Calculated properties

At the r²SCAN+D3(BJ) level, a nanosheet of InGa5Te6 [Cm] (thickness 1 layer) shows an ionization potential of 5.21 eV.
At the DFT-PBE level, the (0 0 1) facet of Cd2P3I [C2/c] (t_film = 7.4 Å) shows an ionization potential of 4.73 eV.
At the HSE03 level, the (11-20) surface of BaAlSiH [P3m1] (10.8 Å film) shows an ionization potential of 3.89 eV.
At the HSE06@PBE level, the (1 0 0) facet of ZrO2 [Pca21] (t_film = 10.6 Å) shows an ionization potential of 8.32 eV.
At the HSE06@PBE level, the (100) surface of Al4N3F3 [C2] (8.2 Å film) shows an ionization potential of 5.91 eV.
At the DFT (LDA) level, the (1 0 0) facet of ordered In0.5Al0.5P [P-4m2] (t_film = 14.0 Å) shows an ionization potential of 5.44 eV.
At the r²SCAN+rVV10 level, a sheet of rucklidgeite (PbBi2Te4) [R-3m] (1 layer) shows an ionization potential of 5.64 eV.
At the PBE+D3 level, the (11-20) facet of ordered ZnSe0.5Te0.5 [P3m1] (t_film = 8.4 Å) shows an ionization potential of 5.55 eV.
According to HSE06@PBE, the (0 1 0) facet of M'-YTaO4 (t_film = 16.6 Å) has an ionization potential of 8.79 eV.
At the AM05 level, the (11-20) facet of Ca2SbBr [P-6m2] (t_film = 10.6 Å) shows an ionization potential of 4.04 eV.
At the DFT-PBEsol level, the (0 1 0) facet of MgZn2O3 [Imm2] (t_film = 9.7 Å) shows an ionization potential of 6.20 eV.
Measurements on GaS (P63/mmc) find an ionisation energy of 6.5 eV. According to HSE06@PBE, a nanosheet of GaS [P-6m2] (4L) has an ionization potential of 6.18 eV.
According to PBE+D3(BJ), a sheet of Pt3S2Se4 [C2/m] (2 layers) has an ionization potential of 5.01 eV.
According to DFT-PBE, the (1 0 0) facet of polar orthorhombic HfO2 [Pca21] (t_film = 5.3 Å) has an ionization potential of 7.25 eV.
At the DFT-PBEsol level, a nanosheet of ordered MoSe1.5Te0.5 shows an ionization potential of 5.16 eV.
According to vdW-DF-cx, the (100) surface of GeO2 [P43212] (5.0 Å film) has an ionization potential of 8.43 eV.